First-principles data

hybrid DFT (HSE06) gives Al_Si-N_Si in Si-I (charge -1, spin 1/2, about Cs symmetry, nucleus: Si with 3 Si at 2.33 Å, with the most spin) (remark: the isotropic part lacks core polarization) a principal ²⁹Si hyperfine value (smallest in size) of -210 MHz, a principal ²⁹Si hyperfine value (middle in size) of -211 MHz and a principal ²⁹Si hyperfine value (largest in size) of -386 MHz.
rev-vdW-DF2//r2SCAN+rVV10 predicts that the reaction N(surface) + 3/2 F2(g) → 3 F(surface) + 1/2 N2(g) on (0001) surface of β-Si3N4 at initial F and NH coverages of 6.0 and 6.0 nm⁻², respectively, after substitution of 3 F for each of 2.0 N atoms per nm² (surface unit cell of 1.50 nm²) (remark: not checked against measurements; a rebuilt layer, which a real surface needn't reach) has a mean reaction energy (from zero up to this coverage) of -9.59 eV.
PBEsol ΔSCF on r2SCAN+rVV10 geometries predicts that an α-cristobalite SiO2(101) slab with single (Q3) silanols at a coverage of 4.9 nm⁻² (remark: its lab check passed, but had no case like this) has a core-level Si 2p3/2 binding energy (interior line, about 4 Å deep, from the vacuum level, calibrated to one measured line) of 108.40 eV and a core-level O 1s binding energy (interior line, about 4 Å deep, from the vacuum level, calibrated to one measured line) of 537.94 eV.
r2SCAN+rVV10 predicts that tetragonal (P42/nmc) HfO2 with Sc on 12.5% of the cation sites and Ta on 12.5% of the cation sites (stress-free, one quasi-random Hf24Sc4Ta4O64 cell) (remark: this method missed its lab check; the tetragonal cell is distorted, and is tetragonal only on average) has a mean static permittivity (at fixed strain) of 37.1, a lowest principal static permittivity (at fixed strain) of 18.3, a middle principal static permittivity (at fixed strain) of 37.5 and a highest principal static permittivity (at fixed strain) of 55.6.
RPBE ΔSCF on r2SCAN+rVV10 geometries predicts that a surface W atom (bonded to 10 W, and to F and Mo of the adsorbate; level with the adsorbate-free surface's top heavy atom; one of 2 alike) beside the adsorbed product of the step MoF6 → MoF5* + F* on bare W(110) slab (0.88 nm⁻² coverage) (remark: its lab check passed, but had no case like this; the product may have lower forms) has a core-level W 4f7/2 binding energy (from the Fermi level, calibrated to one measured line) of 31.26 eV and a core-level W 4f7/2 binding-energy shift (relative to the substrate's own line) of -0.14 eV.
RPBE + transition-state theory with a kT/h prefactor gives a regular Si-N bond near the interface of nitrided SiO2 on Si(001) (1.5 Å into the amorphous SiO2 from interface 1, total charge 0, reaction: Si-N + H2 → Si-H + H-N) (remark: one path at one site in one model; may include a change elsewhere in the stack; not checked against measurements) a log10 of the zero-point-corrected reverse rate per second (at 125 °C) of -7.0 and a log10 of the zero-point-corrected reverse rate per second (at 400 °C) of 1.4.
PBEsol on r2SCAN+rVV10 geometries predicts that the 8-formula-unit BaTiO3 perovskite supercell with 3 Hf substituted for Ti (Cm structure, one quasi-random supercell, no external stress, pseudo-cubic axes a, b, c from shortest to longest) (remark: not checked against measurements) has a mean Born effective charge of Ti along a of 5.97 e, a mean Born effective charge of Ti along b of 5.65 e, a mean Born effective charge of Ti along c of 5.65 e, a mean Born effective charge of O along a of -2.98 e, a mean Born effective charge of O along b of -2.88 e and a mean Born effective charge of O along c of -2.88 e.
rev-vdW-DF2//r2SCAN+rVV10 predicts that gaseous GaF(C2H5)2 (remark: only r2SCAN+rVV10 has a lab check's verdict) has a dimerisation energy (per dimer, negative if bound) of -1.52 eV.
LAK with a full core hole on r2SCAN geometries predicts that an O atom (neighbours Ga at 2.03 Å (which has 5 O), In at 2.03 Å (4 O), In at 2.14 Å (5 O), In at 2.39 Å (7 O); 2.75 Å from the defect) at an O vacancy (charge +2; the missing O was bonded to 3 In and 1 Zn; nearest metals In at 2.4 Å, Zn at 2.5 Å, In at 2.6 Å, In at 2.6 Å and In at 3.4 Å) in amorphous indium gallium zinc oxide with an atomic ratio of In:Ga:Zn = 2:1:1 (1 eV broadening, energies calibrated against the measured ZnO peak) (remark: such values missed their lab check; a learned potential made the glass) has an onset of the O K-edge absorption (where the cross-section reaches 0.25 Mb) of 531.10 eV, a centroid of the O K-edge absorption (over 528 to 548 eV) of 538.78 eV, a peak energy of the O K-edge absorption (1st of 3 peaks) of 532.3 eV, a peak energy of the O K-edge absorption (2nd of 3 peaks) of 535.3 eV and a peak energy of the O K-edge absorption (3rd of 3 peaks) of 540.4 eV.
r2SCAN+rVV10//rev-vdW-DF2 gives the dissociation step *CH2C(O)CHCC(CC)CC → *CH2C(O)CHCC(C)CC + *C on the (10-11) facet of Ru (remark: not checked against measurements) a reaction energy (each species adsorbed separately) of -0.78 eV.
transition-state theory on rev-vdW-DF2//r2SCAN+rVV10 (no better than guessing on published processes) gives the initial uptake of MoCl5 after the inhibitor acetylacetone (enol) (100 Pa; a full layer wherever it stays) on bare TiN(100) versus amorphous SiO2 with 4.1 OH per nm² (precursor at 10 Pa) (remark: this method missed its lab check on sticking probabilities; first steps on ideal surfaces, not a film's selectivity; one patch of a glass that a learned potential made; the limits are for a further step that takes 1 s or no time; the slab has a lower form; this approach missed its lab check on selectivity; uptake on SiO2 may be too low; uptake on TiN(100) may be too high) a lower limit of log10 of the uptake rate on TiN(100) over that on SiO2 (250 °C) of -4.1, a lower limit of log10 of the uptake rate on TiN(100) over that on SiO2 (400 °C) of -6.4, a lower limit of log10 of the uptake rate on TiN(100) over that on SiO2 (550 °C) of -7.8, a upper limit of log10 of the uptake rate on TiN(100) over that on SiO2 (250 °C) of 2.0, a upper limit of log10 of the uptake rate on TiN(100) over that on SiO2 (400 °C) of 2.5 and a upper limit of log10 of the uptake rate on TiN(100) over that on SiO2 (550 °C) of -1.6.
PBEsol at r2SCAN's lattice predicts that F_O in ordered Hf0.5Zr0.5O2 [Pc] (polar orthorhombic phase, Hf and Zr in alternate (001) planes, charge +1, at a 3-fold site of O, C1 symmetry, atom: the defect's F, with 2 Hf, 1 Zr and 2 O as neighbours) has a single-atom (Einstein) wavenumber (stiffest axis, with all other atoms held) of 421 cm-1.
HISS predicts that O vacancy with added H near the amorphous HfO2/amorphous InGaZn4O7 interface (distance from interface 1 into the amorphous HfO2: 1.8 Å) (remark: one site in one model; shallow levels aren't counted; the passivant doesn't stay bonded at the defect) has a stable charge across the gap of amorphous InGaZn4O7 of 3 e.
rev-vdW-DF2 predicts that the band of the Ge-H stretch of GeH bonded to three Ge (2 modes per cell) at the reacting site before the step Ge-H* + HfCl4 → Ge-HfCl3* + HCl on H-passivated Ge(100)-2×1 surface made up of H–Ge–Ge–H dimers (1.3 nm² supercell) has a mean length of the stretching bonds of 1.556 Å.
r2SCAN-D4/SMD//B3LYP-D4 gives NH3-mediated Si–N bond cleavage in the Si(OH)3-NHSiH3 cluster model of SiN_x in water (3 additional explicit water molecules, 1 M etchant, associative mechanism) (remark: this method missed its lab check; ωB97M-V's Si-N barriers are far below those from measured etch rates) a Gibbs energy barrier at 25 °C (largest rise from the reactants or any minimum reached first) of 82.4 kJ/mol and a log10 of the Eyring rate per bond in s⁻¹ (25 °C, 1 mol/L of etchant) of -1.7.
RPBE//r2SCAN+rVV10 predicts that the reaction Hf(Me2amd)2* + 2 Cl* → Hf vacancy + HfCl2(Me2amd)2(g) (Me2amd = N,N'-dimethylacetamidinate) at a top Hf atom (originally bonded to 4 O and 3 Cl) on Cl-terminated (-111) surface of monoclinic HfO2 with 9.2 Cl atoms per nm² (surface unit cell of 1.31 nm²) (remark: not checked against measurements; includes the strain of a crowded layer; may include a rearrangement of the surface) has a desorption energy of the etch product of -1.14 eV.